Computed values

the aqueous cleavage of the Al-O bond of Al(OH)2(H2O)-OSi(OH)3 (a cluster model of a silicate of Al) by HF2⁻ with NH4⁺ (route starting with metal binding of the new group, in 1 M pre-associated etchant with 3 extra explicit solvent waters) was studied in B3LYP-D4/C-PCM (remark: this method missed its lab check; the metal has fewer neighbors than in many solids, so may react far more easily than its film; the metal may hold too few waters; ωB97M-V's barriers on metals are below measured ones; forms with a further bridge, which can be much lower, were left out), where its Gibbs free energy rise ΔG (25 °C, between the two barrier-defining points of ωB97M-V) equals 61.4 kJ mol⁻¹.
Within B3LYP-D4/C-PCM, the HF-assisted reaction of H2O with SiH(SiH₃)₂-H (Si cluster model) that breaks the Si–H bond in aqueous solution (3 additional explicit H₂O, etchant at 1 mol L⁻¹, associative reaction path) (remark: this method missed its lab check) is found to have a Gibbs free energy rise ΔG (25 °C, between the two barrier-defining points of ωB97M-V) of 143.3 kJ mol⁻¹.
the wet-etch reaction in which liquid water breaks the Ge-Ge bond of germanium modeled as a GeH₂F-GeH₃ cluster (extra explicit H2O: 3, medium: pure water, mechanism: associative) was studied in B3LYP-D4/C-PCM (remark: this method missed its lab check; ωB97M-V's barriers for Ge and SiGe are far above those from measured etch rates), where its Gibbs free energy rise ΔG (25 °C, between the two barrier-defining points of ωB97M-V) equals 160.8 kJ mol⁻¹.
Within B3LYP-D4/C-PCM, the aqueous cleavage of the Hf-N bond of Hf(NH2)3-NHHf(NH2)3 (a cluster model of a nitrogen-rich nitride of Hf) by HF (with 3 extra explicit water molecules and 1 M etchant, route where the new group first attaches to the metal) (remark: this method missed its lab check; the metal has fewer neighbors than in many solids, so may react far more easily than its film; the metal may hold too few waters; ωB97M-V's barriers on metals are below measured ones; forms with a further bridge, which can be much lower, were left out) is found to have a Gibbs free energy rise ΔG (25 °C, between the two barrier-defining points of ωB97M-V) of 34.9 kJ mol⁻¹.
the wet-etch step in which aqueous HF₂⁻ breaks the Si-H bond of the silicon model cluster Si(SiH₃)₃-H (3 additional explicit H₂O, etchant at 1 mol L⁻¹, associative reaction path) was studied in B3LYP-D4/C-PCM (remark: this method missed its lab check), where its Gibbs free energy rise ΔG (25 °C, between the two barrier-defining points of ωB97M-V) equals 99.1 kJ mol⁻¹.
Within B3LYP-D4/C-PCM, Ga–O scission in Ga₂O₃ by NH₂OH(aq) (attacking atom: O, cluster model: Ga(OH)₂(H₂O)-OGa(OH)₂(H₂O)) (with 3 extra explicit water molecules and 1 M etchant, route where the new group first attaches to the metal) (remark: this method missed its lab check; the metal has fewer neighbors than in many solids, so may react far more easily than its film; the metal may hold too few waters; ωB97M-V's barriers on metals are below measured ones; forms with a further bridge, which can be much lower, were left out) is found to have a Gibbs free energy rise ΔG (25 °C, between the two barrier-defining points of ωB97M-V) of 25.5 kJ mol⁻¹.
Within B3LYP-D4/C-PCM, the In–P bond-breaking step in the wet etching of InP (modeled by the In(OH)₂(H₂O)-PH₂ cluster) by CH3COOH(aq) (with 3 extra explicit water molecules and 1 M etchant, route where the new group first attaches to the metal) (remark: this method missed its lab check; the metal has fewer neighbors than in many solids, so may react far more easily than its film; the metal may hold too few waters; ωB97M-V's barriers on metals are below measured ones) is found to have a Gibbs free energy rise ΔG (25 °C, between the two barrier-defining points of ωB97M-V) of 93.0 kJ mol⁻¹.
Within B3LYP-D4/C-PCM, the aqueous oxidation of the Ge-H bond of GeH(GeH3)2-H (a cluster model of germanium) by H2O2 with H3O⁺ (one-step oxidation mechanism, with 3 additional explicit waters, etchant as a preformed complex at 1 M) (remark: this method missed its lab check; ωB97M-V's barriers for Ge and SiGe are far above those from measured etch rates) is found to have a Gibbs free energy rise ΔG (25 °C, between the two barrier-defining points of ωB97M-V) of 96.6 kJ mol⁻¹.
Within B3LYP-D4/C-PCM, Si-C bond breaking in the Si(OH)F₂-CH₂SiH₃ model cluster for SiC or SiCO (etch species: HF₂⁻, solvent: water) (3 additional explicit H₂O, etchant at 1 mol L⁻¹, associative reaction path) (remark: this method missed its lab check; B3LYP-D4 and ωB97M-V disagree, so the saddle may be misplaced) is found to have a Gibbs free energy rise ΔG (25 °C, between the two barrier-defining points of ωB97M-V) of 144.1 kJ mol⁻¹.
Within B3LYP-D4/C-PCM, the aqueous cleavage of the Sn-O bond of Sn(OH)3-OGa(OH)2(H2O) (a cluster model of an oxide of In, Ga, Zn or Sn, such as IGZO or ITO) by F⁻ (with 3 extra explicit water molecules and 1 M etchant, route where the new group first attaches to the metal) (remark: this method missed its lab check; the metal has fewer neighbors than in many solids, so may react far more easily than its film; the metal may hold too few waters; ωB97M-V's barriers on metals are below measured ones; forms with a further bridge, which can be much lower, were left out) is found to have a Gibbs free energy rise ΔG (25 °C, between the two barrier-defining points of ωB97M-V) of 45.5 kJ mol⁻¹.
the aqueous cleavage of the Si-O bond of Si(OH)2-O in the ring Si(OH)2O(SiH2O)3 (a cluster model of SiO2) by acid hydrolysis with H3O⁺ (3 additional explicit H₂O, etchant at 1 mol L⁻¹, associative reaction path) was studied in B3LYP-D4/C-PCM (remark: this method missed its lab check; probably too high, as the hydronium must stay beside the bond), where its Gibbs free energy rise ΔG (25 °C, between the two barrier-defining points of ωB97M-V) equals 96.8 kJ mol⁻¹.
the reaction of H₃PO₄ with Si(NH₂)₃–NHBH₂ (model compound for SiBN) that cleaves the Si–N linkage in aqueous solution (3 additional explicit H₂O, etchant at 1 mol L⁻¹, associative reaction path) was studied in B3LYP-D4/C-PCM (remark: this method missed its lab check; probably overstates the barrier, as another protonated group would leave first; ωB97M-V's Si-N barriers are far below those from measured etch rates), where its Gibbs free energy rise ΔG (25 °C, between the two barrier-defining points of ωB97M-V) equals 95.1 kJ mol⁻¹.
the aqueous oxidation of the Ge-Ge bond of GeH3-GeH3 (a cluster model of germanium) by H2O2 (oxidation in a single elementary step, 1 molar etchant, 3 more waters included explicitly) was studied in B3LYP-D4/C-PCM (remark: this method missed its lab check; B3LYP-D4 and ωB97M-V disagree, so the saddle may be misplaced; ωB97M-V's barriers for Ge and SiGe are far above those from measured etch rates), where its Gibbs free energy rise ΔG (25 °C, between the two barrier-defining points of ωB97M-V) equals 148.8 kJ mol⁻¹.
Within B3LYP-D4/C-PCM, the wet-etch step in which HF and H₃O⁺ in water jointly break the Si-O bond of the SiO₂ cluster model Si(OH)₃-OSi(OH)₃ (1 M pre-complexed etchant, +3 explicit H2O, associative route) (remark: this method missed its lab check) is found to have a Gibbs free energy rise ΔG (25 °C, between the two barrier-defining points of ωB97M-V) of 48.6 kJ mol⁻¹.
Within B3LYP-D4/C-PCM, the aqueous cleavage of the B-N bond of B(NH2)(OH)-NHB(NH2)2 (a cluster model of boron nitride) by OH⁻ (3 additional explicit H₂O, etchant at 1 mol L⁻¹, associative reaction path) (remark: this method missed its lab check) is found to have a Gibbs free energy rise ΔG (25 °C, between the two barrier-defining points of ωB97M-V) of 87.1 kJ mol⁻¹.
Within B3LYP-D4/C-PCM, the aqueous oxidation of the Ge-H bond of Ge(SiH3)2(OH)-H (a cluster model of SiGe) by HO2⁻ (3 further explicit waters, etchant at 1 mol/L, multistep oxidation) (remark: this method missed its lab check; ωB97M-V's barriers for Ge and SiGe are far above those from measured etch rates) is found to have a Gibbs free energy rise ΔG (25 °C, between the two barrier-defining points of ωB97M-V) of 105.1 kJ mol⁻¹.
Within B3LYP-D4/C-PCM, the aqueous cleavage of the Ge-H bond of GeH(SiH3)F-H (a cluster model of SiGe) by HF2⁻ (3 further explicit waters, etchant at 1 mol/L, associative path) (remark: this method missed its lab check; ωB97M-V's barriers for Ge and SiGe are far above those from measured etch rates) is found to have a Gibbs free energy rise ΔG (25 °C, between the two barrier-defining points of ωB97M-V) of 124.1 kJ mol⁻¹.
Within B3LYP-D4/C-PCM, the aqueous cleavage of the Si-O bond of Si(CH3)-O at a corner of the cage Si4O6, whose other corners bear H (a cluster model of a low-k organosilicate) by HF with H3O⁺ (1 M pre-complexed etchant, +3 explicit H2O, associative route) (remark: this method missed its lab check) is found to have a Gibbs free energy rise ΔG (25 °C, between the two barrier-defining points of ωB97M-V) of 70.1 kJ mol⁻¹.
the aqueous oxidation of the In-As bond of In(OH)2(H2O)-AsH2 (a cluster model of InAs) by Br2 (3 further explicit waters, etchant at 1 mol/L, multistep oxidation) was studied in B3LYP-D4/C-PCM (remark: this method missed its lab check; another path, with a much lower barrier, may be taken instead; rough, as its top isn't a saddle; the metal has fewer neighbors than in many solids, so may react far more easily than its film; the metal may hold too few waters; ωB97M-V's barriers on metals are below measured ones), where its Gibbs free energy rise ΔG (25 °C, between the two barrier-defining points of ωB97M-V) equals -3.4 kJ mol⁻¹.
the aqueous cleavage of the In-As bond of In(OH)2(H2O)-AsH2 (a cluster model of InAs) by water (helped by NH3) (3 further explicit waters, etchant at 1 mol/L, a path on which the metal first binds the new group) was studied in B3LYP-D4/C-PCM (remark: this method missed its lab check; the metal has fewer neighbors than in many solids, so may react far more easily than its film; the metal may hold too few waters; ωB97M-V's barriers on metals are below measured ones), where its Gibbs free energy rise ΔG (25 °C, between the two barrier-defining points of ωB97M-V) equals 110.7 kJ mol⁻¹.
Within B3LYP-D4/C-PCM, the aqueous cleavage of the Si-C bond of Si(OH)3-CH3 (a cluster model of a low-k organosilicate) by H3PO4 (3 further explicit waters, etchant at 1 mol/L, dissociative path) (remark: this method missed its lab check) is found to have a Gibbs free energy rise ΔG (25 °C, between the two barrier-defining points of ωB97M-V) of 165.9 kJ mol⁻¹.
Within B3LYP-D4/C-PCM, the aqueous cleavage of the Al-Sb bond of Al(OH)2(H2O)-SbH2 (a cluster model of AlSb) by HF (3 further explicit waters, etchant at 1 mol/L, a path on which the metal first binds the new group) (remark: this method missed its lab check; the metal has fewer neighbors than in many solids, so may react far more easily than its film; the metal may hold too few waters; ωB97M-V's barriers on metals are below measured ones) is found to have a Gibbs free energy rise ΔG (25 °C, between the two barrier-defining points of ωB97M-V) of 48.2 kJ mol⁻¹.
Within B3LYP-D4/C-PCM, the aqueous cleavage of the Si-O bond of Si(OSiH3)2(SiH3)-OSiH3 (a cluster model of silicon's native oxide) by F⁻ (3 additional explicit H₂O, etchant at 1 mol L⁻¹, associative reaction path) (remark: this method missed its lab check) is found to have a Gibbs free energy rise ΔG (25 °C, between the two barrier-defining points of ωB97M-V) of 84.6 kJ mol⁻¹.
the aqueous cleavage of the Si-P bond of SiH2(OH)-PH2 (a cluster model of phosphorus-doped silicon) by OH⁻ (3 further explicit waters, etchant at 1 mol/L, associative path) was studied in B3LYP-D4/C-PCM (remark: this method missed its lab check), where its Gibbs free energy rise ΔG (25 °C, between the two barrier-defining points of ωB97M-V) equals 60.8 kJ mol⁻¹.